r2SCAN+rVV10//rev-vdW-DF2 gives the reaction Al(C2H5)2Cl* → Al(C2H5)2* + Cl* on Al/Sc-terminated Al3Sc(111) (remark: this method puts whole depositions too far uphill) a reaction energy (each species adsorbed separately) of -0.11 eV.
r2SCAN predicts that Ru substituting for Al at the Σ3 (111)[1$\bar{1}$0] symmetric tilt grain boundary in CsCl-type RuAl (6.49 solutes per nm² of boundary) has a shortest Ru-Ru distance of 2.71 Å, a shortest Ru-Al distance of 3.14 Å, a Bader charge of the Ru solute of 0.00 e and an expansion normal to the boundary, relative to the clean one of 0.15 Å.
B2GP-PLYP-D3(BJ)//ωB97X-D3(BJ) gives the gas-phase dissociation FeCpH(CO) → FeCpH + CO (remark: not checked against measurements) a bond dissociation energy at 0 K of 1.07 eV.
B2GP-PLYP-D3(BJ)//ωB97X-D3(BJ) predicts that the gas-phase dissociation FeCp(NH2) → FeCp + NH2 (remark: not checked against measurements; a ground state's spin is unsure) has a bond dissociation energy at 0 K of 3.59 eV.